Computed values

According to a collision-limit estimate on PBE0-D3(BJ), the gas-phase reaction RhCp(CO)(PF3) → RhCp(CO) + PF3 (remark: not checked against measurements; a ground state's spin is unsure) has a log10 of an upper bound on the high-pressure rate constant in s⁻¹ (200 °C) of -7.2, a log10 of an upper bound on the high-pressure rate constant in s⁻¹ (300 °C) of -2.6 and a log10 of an upper bound on the high-pressure rate constant in s⁻¹ (400 °C) of 0.6.

At the a collision-limit estimate on PBE0-D3(BJ) level, the gas-phase reaction Pt(CO)3(PEt3) → Pt(CO)3 + PEt3 (remark: not checked against measurements) shows a log10 of an upper bound on the high-pressure rate constant in s⁻¹ (200 °C) of 4.5, a log10 of an upper bound on the high-pressure rate constant in s⁻¹ (300 °C) of 7.1 and a log10 of an upper bound on the high-pressure rate constant in s⁻¹ (400 °C) of 8.9.

At the a collision-limit estimate on CCSD(T)//PBE0-D3(BJ) level, the gas-phase reaction CdMe → Cd + Me (remark: not checked against measurements) shows a log10 of an upper bound on the high-pressure rate constant in s⁻¹ (200 °C) of 11.2, a log10 of an upper bound on the high-pressure rate constant in s⁻¹ (300 °C) of 11.9 and a log10 of an upper bound on the high-pressure rate constant in s⁻¹ (400 °C) of 12.4.

According to a collision-limit estimate on ωB97M-V//PBE0-D3(BJ), the gas-phase reaction [Zr(OH)4]2 → 2 Zr(OH)4 (remark: not checked against measurements) has a log10 of an upper bound on the high-pressure rate constant in s⁻¹ (200 °C) of 6.9, a log10 of an upper bound on the high-pressure rate constant in s⁻¹ (300 °C) of 9.5 and a log10 of an upper bound on the high-pressure rate constant in s⁻¹ (400 °C) of 11.3.

At the a collision-limit estimate on ωB97M-V//PBE0-D3(BJ) level, the gas-phase reaction [ZnH(NH2)]2 → 2 ZnH(NH2) (remark: not checked against measurements) shows a log10 of an upper bound on the high-pressure rate constant in s⁻¹ (200 °C) of 3.9, a log10 of an upper bound on the high-pressure rate constant in s⁻¹ (300 °C) of 6.4 and a log10 of an upper bound on the high-pressure rate constant in s⁻¹ (400 °C) of 8.2.

According to a collision-limit estimate on CCSD(T)//PBE0-D3(BJ), the gas-phase reaction SnH3(NEt2) → SnH3 + NEt2 (remark: not checked against measurements) has a log10 of an upper bound on the high-pressure rate constant in s⁻¹ (200 °C) of -9.6, a log10 of an upper bound on the high-pressure rate constant in s⁻¹ (300 °C) of -4.7 and a log10 of an upper bound on the high-pressure rate constant in s⁻¹ (400 °C) of -1.3.

According to a collision-limit estimate on ωB97M(2)//PBE0-D3(BJ), the gas-phase reaction TiCl(NMe2)3 → TiCl(NMe2)2 + NMe2 (remark: not checked against measurements) has a log10 of an upper bound on the high-pressure rate constant in s⁻¹ (200 °C) of -17.5, a log10 of an upper bound on the high-pressure rate constant in s⁻¹ (300 °C) of -10.8 and a log10 of an upper bound on the high-pressure rate constant in s⁻¹ (400 °C) of -6.2.

At the a collision-limit estimate on PBE0-D3(BJ) level, the gas-phase reaction W(CO)5(PF3) → W(CO)4(PF3) + CO (remark: not checked against measurements) shows a log10 of an upper bound on the high-pressure rate constant in s⁻¹ (200 °C) of -5.0, a log10 of an upper bound on the high-pressure rate constant in s⁻¹ (300 °C) of -1.1 and a log10 of an upper bound on the high-pressure rate constant in s⁻¹ (400 °C) of 1.7.

According to a collision-limit estimate on ωB97M(2)//PBE0-D3(BJ), the gas-phase reaction MoOF4 → MoF4 + O (remark: not checked against measurements) has a log10 of an upper bound on the high-pressure rate constant in s⁻¹ (200 °C) of -47.0, a log10 of an upper bound on the high-pressure rate constant in s⁻¹ (300 °C) of -35.6 and a log10 of an upper bound on the high-pressure rate constant in s⁻¹ (400 °C) of -27.6.

According to a collision-limit estimate on ωB97M(2)//PBE0-D3(BJ), the gas-phase reaction Hf(NMe2)3(OEt) → Hf(NMe2)3 + OEt (remark: not checked against measurements) has a log10 of an upper bound on the high-pressure rate constant in s⁻¹ (200 °C) of -37.2, a log10 of an upper bound on the high-pressure rate constant in s⁻¹ (300 °C) of -27.4 and a log10 of an upper bound on the high-pressure rate constant in s⁻¹ (400 °C) of -20.4.

At the a collision-limit estimate on ωB97M(2)//PBE0-D3(BJ) level, the gas-phase reaction AsF3 → AsF2 + F (remark: not checked against measurements) shows a log10 of an upper bound on the high-pressure rate constant in s⁻¹ (200 °C) of -36.0, a log10 of an upper bound on the high-pressure rate constant in s⁻¹ (300 °C) of -26.7 and a log10 of an upper bound on the high-pressure rate constant in s⁻¹ (400 °C) of -20.2.

According to a collision-limit estimate on PBE0-D3(BJ), the gas-phase reaction Ge(Me-amd)2 → Ge(Me-amd) + Me-amd (Me-amd: N,N'-dimethylacetamidinato) (remark: not checked against measurements) has a log10 of an upper bound on the high-pressure rate constant in s⁻¹ (200 °C) of -10.8, a log10 of an upper bound on the high-pressure rate constant in s⁻¹ (300 °C) of -5.2 and a log10 of an upper bound on the high-pressure rate constant in s⁻¹ (400 °C) of -1.3.